DFT results

r2SCAN+rVV10 gives rock-salt MgO:B,Li with 1 B_Mg and 1 Li_Mg in 16 formula units (most favorable arrangement found, cell and ions relaxed, space group Cm (No. 8), referred to pseudo-cubic axes a ≤ b ≤ c) (remark: not checked against measurements; includes local shifts around the defects) an average Mg polar off-centering along a of 0.020 angstrom, a mean polar displacement Δ_Mg along b of 0.020 angstrom, an average c-axis polar displacement of magnesium atoms of 0.040 angstrom and a point-charge polarization with formal ionic charges of 24.7 μC/cm2.